Computed values

Compound; Space group; System; Theory; Remark; IP [eV]
InGaSb2; P3m1; (11-20) surface, 6.8 Å film; HSE06+D3(BJ); -; 5.29
ordered InTe0.5Se0.5; R3m; isolated sheet, 2 layers; r2SCAN+D3(BJ); -; 5.71
H2CdO2; -; neutral O vacancy in a sheet, 35-atom cell; DFT-PBEsol; doubtful; 4.13
Sr4Bi2O(100) slab; I4/mmm; 5.1 Å film; DFT-PBE; -; 3.02
chalcopyrite magnesium silicon nitride(110) slab; I-42d; 4.9 Å film; HSE06@PBE; -; 5.93
Ga3As2P(100) slab; I-4m2; 10.0 Å film; r2SCAN+rVV10; -; 5.26
monoclinic ZrO2; P21/c; (010) surface, 7.8 Å film; HSE06@PBE; -; 4.84
Bi6Te6Se2S; -; isolated sheet; rSCAN; -; 5.75
Sb3GaSe4Te2; Cm; isolated sheet, 1 layer; DFT (LDA); doubtful; 4.99
TaNbO5(010) slab; Cm; 3.8 Å film; AM05; -; 6.44
Ga3AlN2P2(010) slab; Cm; 3.5 Å film; DFT-PBEsol; -; 5.81
MgZnO2; P3m1; (11-20) surface, 8.2 Å film; DFT-PBEsol; -; 5.76
zircon-type scandium(III) phosphate(110) slab; -; 7.0 Å film; DFT-PBEsol; -; 7.80
arsenious sulfide; P-1; isolated sheet, 2 layers; HSE06@PBE; -; 6.12
Pb2SnSe2Te; I4/mmm; (110) surface, 12.2 Å film; DFT-HSE06; doubtful: the step to a band edge, which was taken from another method's bands, may not hold here; 3.96
CaC2-II; C2/c; (010) surface, 6.1 Å film; DFT-r2SCAN; -; 5.14